With r2SCAN+rVV10, we obtain for (111)-oriented polar orthorhombic Hf0.5Zr0.5O2 (space group Pca2_1) between short-circuited (0001)-oriented ruthenium electrodes (6 cation planes thick, ordered alloy, hcp Ru strained to fit the film, abrupt single-domain model, polarization counted from cubic fluorite, polarized from bottom to top, with one O vacancy just above cation plane 4 from the bottom (by its place in the cubic fluorite), on a site that is fourfold in the bulk, one per 45 Å², neutral cell) (remark: not checked against measurements) a vacancy formation energy E_f (O2 reference at 0 K, no correction) of 6.52 eV, a number of electrons accepted from the defect by the atoms of the bottom electrode itself, from Bader charge analysis of 0.03 and a defect-induced Bader electron gain of the top electrode's own atoms of 0.06.